r²SCAN+SOC gives intermetallic Ag3Rh in P6_3/mmc, No. 194 (remark: doubtful: the average over energy may be far from the value at the Fermi level itself, and can even change the other way) a D(E) averaged from about 0.2 eV below to about 0.2 eV above EF of 0.775 states/eV per atom.

r²SCAN+SOC gives intermetallic TaPt6Al in P4/mmm, No. 123 a D(E) averaged from about 0.2 eV below to about 0.2 eV above EF of 0.186 states/eV per atom.

HSE06 predicts that intermetallic Ti3Ru4Cu in R-3m, No. 166 (on the lattice of Ti3Ru4Al) has a D(E) averaged from about 0.2 eV below to about 0.2 eV above EF of 0.414 states/eV per atom.

PBEsol gives intermetallic HfTaNbCu in F-43m, No. 216 (on the lattice of HfTaNbIr) a D(E) averaged from about 0.2 eV below to about 0.2 eV above EF of 0.812 states/eV per atom, an average Fermi velocity of 3.665 10⁵ m/s, a Drude plasma energy ħω_p averaged over directions of 4.842 eV and an orientationally averaged ρλ figure of merit of 9.308 10⁻¹⁶ Ω m².

PBEsol gives HfPtGe (hafnium platinum germanide) in P6_3mc, No. 186 a D(E) averaged from about 0.2 eV below to about 0.2 eV above EF of 0.243 states/eV per atom, a G_VRH of 64.66 GPa, an isotropic Young's modulus in the Voigt–Reuss–Hill (VRH) scheme of 170.7 GPa, an energy relative to the F-43m phase of 63.06 meV/atom, a Poisson's ratio (Hill) of 0.320 and a longitudinal sound speed in the polycrystalline material of 4.137 km s⁻¹.

vdW-DF3-opt1 gives TaS2 (tantalum sulfide) in R-3m, No. 166 a D(E) averaged from about 0.2 eV below to about 0.2 eV above EF of 0.506 states/eV per atom and an average Fermi velocity of 5.153 10⁵ m/s.

optB86b-vdW gives intermetallic ScIrZn2 in I4/mmm, No. 139 a D(E) averaged from about 0.2 eV below to about 0.2 eV above EF of 0.347 states/eV per atom and an average Fermi velocity of 6.617 10⁵ m/s.

PBEsol predicts that Cu3AsSe4 in P-43m, No. 215 (at 1 GPa) has a D(E) averaged from about 0.2 eV below to about 0.2 eV above EF of 0.394 states/eV per atom.